AlN(0001) with 75% NH2 and 25% NH3 on the top-layer Al sites, F atom (in ClF, which has no bond to the surface; bonded to Cl) of reacted ClF3 (split into ClF2 (with no bond to the surface) and F (on H)), coverage 1.00 per nm²
functional: r2SCAN ΔSCF on r2SCAN+rVV10 geometries
remark: its lab check passed, but had no case like this; the slab has an unscreened polarization field; the slab's own field lowers the top's lines by roughly 0.55 eV against the substrate's; other products may be lower; less sure, as electrons probably drifted into a level that the hole pulls down
F 1s binding energy (referenced to the vacuum level of the adsorbate-free surface, calibrated to one measured line): 688.06 eV

half-monolayer (2×1) phase of O in triply coordinated sites on W(110), F atom (in F5Mo; bonded to Mo, and to W of the surface; one of 2 alike) of reacted MoF6 (split into F5Mo (on O and W) and F (on W)), coverage 0.88 per nm²
functional: RPBE ΔSCF on r2SCAN+rVV10 geometries
remark: its lab check passed, but had no case like this; other products may be lower
F 1s core-level binding energy relative to E_F (calibrated against one experimental peak): 684.48 eV

bare monoclinic HfO2(-111), F atom (bonded to C, and to Hf of the surface) of intact adsorbed CHF3, coverage 0.76 per nm²
functional: HSE06 ΔSCF on r2SCAN+rVV10 geometries
remark: its lab check passed, but had no case like this
F 1s binding energy (referenced to the vacuum level of the adsorbate-free surface, calibrated to one measured line): 693.83 eV

(0001)-oriented β-Si3N4 with 6.0 F per nm² and 6.0 NH per nm², surface F atom (bonded to Si, and to Ta of the adsorbate; level with the adsorbate-free surface's top heavy atom) beside intact adsorbed TaCl5, coverage 0.67 per nm²
functional: PBEsol ΔSCF on r2SCAN+rVV10 geometries
remark: its lab check passed, but had no case like this
F 1s binding energy (referenced to the vacuum level of the adsorbate-free surface, calibrated to one measured line): 692.33 eV

Si(111):F with a single F on every topmost Si atom, surface F atom (bonded to B of the adsorbate; 2.7 Å above the adsorbate-free surface's top heavy atom) beside reacted BCl3 (split into BCl2F (with F from the slab, with no bond to the surface) and Cl (on Si)), coverage 0.87 per nm²
functional: HSE06 ΔSCF on r2SCAN+rVV10 geometries
remark: its lab check passed, but had no case like this; an idealized termination; other products may be lower
F 1s binding energy (referenced to the vacuum level of the adsorbate-free surface, calibrated to one measured line): 693.07 eV

fluorinated ZnO(10-10) surface of wurtzite, 11.9 F per nm², surface F atom (bonded to Si of the adsorbate; 0.1 Å above the adsorbate-free surface's top heavy atom) beside reacted SiH2I2 (split into FH2ISi (with F from the slab, with no bond to the surface) and I (on Zn)), coverage 0.75 per nm²
functional: HSE06 ΔSCF on r2SCAN+rVV10 geometries
remark: its lab check passed, but had no case like this; the surface is metastable, as it has a lower form; other products may be lower
F 1s binding energy (referenced to the vacuum level of the adsorbate-free surface, calibrated to one measured line): 692.67 eV

clean (010) surface of β-Ga2O3, F atom (in C4F5; bonded to C; F-C 1.30 Å) of reacted hexafluorobutadiene (split into F (on Ga) and C4F5 (on Ga and O)), coverage 0.73 per nm²
functional: HSE06 ΔSCF on r2SCAN+rVV10 geometries
remark: its lab check passed, but had no case like this; the surface is metastable, as it has a lower form; other products may be lower
F 1s binding energy (referenced to the vacuum level of the adsorbate-free surface, calibrated to one measured line): 693.37 eV

bare bixbyite In2O3(111), F atom (bonded to 2 In of the surface; F-surface In 2.21 to 2.30 Å) of reacted NF3 (split into NO (with O from the slab, on O) and 3 × F (on In)), coverage 0.56 per nm²
functional: PBEsol ΔSCF on r2SCAN+rVV10 geometries
remark: its lab check passed, but had no case like this; other products may be lower
F 1s binding energy (referenced to the vacuum level of the adsorbate-free surface, calibrated to one measured line): 689.59 eV